Simulation summary

Calculations on a C atom (in C9H22N3, which has no bond to the surface; bonded to 3 N) of reacted N,N'-diisopropyl-N'',N''-dimethylguanidine (turned into C9H22N3 (with H from the slab, with no bond to the surface)) on silanol-terminated SiO2 (α-cristobalite, (101) face) with 4.9 single ≡Si–OH sites per nm² (coverage 0.61 per nm²) with PBEsol ΔSCF on r2SCAN+rVV10 geometries (remark: not checked against measurements; other products may be lower) yield a core-level C 1s binding-energy shift (relative to C bonded to 3 N in gaseous Hguan) of 1.72 eV.